First-principles data

Within r2SCAN+rVV10, one N2 molecule in x = 1.75 composition of a-SiOₓ modeled by Si₄₀O₇₀ (remark: not checked against measurements; the glass is a bond-switching model) is found to have a solution energy at the lowest site (from the free gas, negative if bound, median over 5 cells) of -0.31 eV and a solution energy at the lowest site with zero-point energy (from the free gas, negative if bound, median over 5 cells) of -0.29 eV.

Within r2SCAN molecular dynamics, the recoil ejection of HfF from the surface of amorphous HfO2 with 6.7 OH per nm², then modified (OH replaced by F: 6.7 per nm²) (kick along the outward normal to the group HfF as a whole with ligands that it shared with its neighbours, which has 4 Hf-O, 2 Hf-F and 1 F-Hf bonds to the surface and whose Hf lies 3.49 Å below the highest atom, 1.19 nm² cell at 0 K, one trajectory after a recoil of 25.7 eV, the departing fragment being the kicked atoms with any ligands that hung on them, less any that have broken away) (remark: a learned potential made the glass) is found to have a rise of the departing fragment (at 10.27 fs) of 0.51 Å, a rise of the departing fragment (at 21.75 fs) of 1.03 Å, a rise of the departing fragment (at 34.23 fs) of 1.54 Å, a rise of the departing fragment (at 47.89 fs) of 2.04 Å, a rise of the departing fragment (at 61.44 fs) of 2.50 Å and a rise of the departing fragment (at 78.47 fs) of 3.01 Å.

Interstitial chlorine in hexagonal MoP in P6̄m2 (in equilibrium with Cl₂ at 1 bar, compound phases excluded) was studied in r2SCAN+rVV10 on rescaled r2SCAN geometries (remark: not checked against measurements), where its log10 of the solubility in Cl atoms per host atom (100 °C) equals -90.9, its log10 of the solubility in Cl atoms per host atom (400 °C) equals -52.8 and its log10 of the solubility in Cl atoms per host atom (800 °C) equals -35.1.

Within HSE06 at r2SCAN's lattice, a substitutional aluminum impurity at the silicon site neighboring a substitutional aluminum impurity at the silicon site in hafnon (HfSiO₄) (charge state 0, C1 symmetry) is found to have a mean distance from Al to 3 O neighbours (for the defect's Al) of 1.704 Å and a bond length O-O (at the defect) of 1.451 Å.

Within RPBE ΔSCF on r2SCAN+rVV10 geometries, a Cl atom (bonded to W) of intact adsorbed WOCl4 on adsorbate-free CoSi₂(111) cut to expose an intact Si-Co-Si sandwich layer (at a coverage of 0.91/nm²) (remark: not checked against measurements; partly dissociated, with a bond stretched by over 18%; at best metastable, as a reacted form is lower; a charge-transfer final state, so the main line may lie higher) is found to have a core-level Cl 2p3/2 binding-energy shift (relative to Cl bonded to W in gaseous WOCl4, after adding the adsorbate-free surface's work function) of -2.72 eV.

Within CCSD(T)//ωB97X-D3(BJ), gaseous Si(CH2tBu)F3 (name: trifluoro(neopentyl)silane) (remark: not checked against measurements) is found to have a vertical ionization energy of 11.43 eV and an adiabatic ionization energy (the cation is in loosely held pieces) of 10.00 eV.

An F atom (bonded to Pt of the surface; one of 2 alike) of reacted F2 (split into 2 × F (on Pt)) on bare Pt(111) (coverage 0.94 per nm²) was studied in RPBE ΔSCF on r2SCAN+rVV10 geometries (remark: its lab check passed, but had no case like this; other products may be lower), where its core-level F 1s binding energy (from the Fermi level, calibrated to one measured line) equals 681.38 eV.

Within ωB97M-V/C-PCM//B3LYP-D4, the aqueous cleavage of the Si-H bond of SiH-H on an edge of a ten-atom cage cut from silicon and capped with H, as on a (100) face (a cluster model of silicon) by acid hydrolysis with H3O⁺ (explicit solvation by 3 extra waters, 1 molar etchant, direct channel, not via an adduct) (remark: this method missed its lab check; probably too high, as the hydronium must stay beside the bond) is found to have a Gibbs energy barrier at 25 °C (largest rise from the reactants or any minimum reached first) of 140.6 kJ/mol and a log10 of the Eyring rate per bond in s⁻¹ (25 °C, 1 mol/L of etchant) of -11.8.